When Cu3GdP3 (No. 194) is calculated with PBE+U, the maximum local spin moment is 6.890 μ_B. When CaFeOS (No. 36) ((001)-plane biaxial strain: -1%) is calculated with DFT-PBE, the maximum local spin moment is 2.994 μ_B, the strain-induced change in total energy is 1.267 meV per atom and the average in-plane stress (tensile positive) is -1.143 GPa. When HfO4V (No. 4) is calculated with DFT-PBE, the maximum local spin moment is 0.993 μ_B. When O8TaTi3 (No. 71) is calculated with DFT-PBEsol, the maximum local spin moment is 0.136 μ_B.